First-principles data

## elementary step *HCl → *Cl + *H on the Ni/Si-terminated (111) surface of NiSi
optB88-vdW//rev-vdW-DF2 results
remark: the same calculation in rev-vdW-DF2 missed its lab check
energy barrier for the surface reaction from the adsorbed initial state: 0.10 eV
transition-state energy referenced to the vapor-phase reactant: -0.21 eV

## indium interstitial in amorphous Si2N2O, Fermi level at mid-gap
PBEsol on r²SCAN geometries results
remark: not checked against measurements; a learned potential made the glass
thermodynamically stable charge state: 1 e

## AlN, layered hexagonal, buckling suppressed by constraint, Lu dopant on 8.33% of cation sites, clamped to the wurtzite phase's (0001) plane at +1% biaxial strain, one quasi-random Al44Lu4N48 cell
HSE06 on r²SCAN+rVV10 geometries results
remark: this method missed its lab check
calculated VBM–CBM gap (counting any defect levels): 4.07 eV

## clean (111) surface of copper, reaction HfCp(NMe2)3 → C11H22HfN3* + H* (by C-H scission; HfCp(NMe2)3 = (cyclopentadienyl)tris(dimethylamido)hafnium) at a full inhibitor layer of 1,2,4-triazole (bound by triazole → C2H2N3* + ½ H2; 5.4 per nm²), 1.48 nm² cell
rev-vdW-DF2//r²SCAN+rVV10 results
remark: not checked against measurements; an unconfirmed saddle; the inhibitors move aside, over an unknown barrier
transition-state level, with the zero of energy at the separated reactants: 0.22 eV
barrier height measured from the adsorbed state: 1.41 eV
shift of the transition-state energy by the inhibitor, inhibited less uninhibited surface, each at its best site: 0.56 eV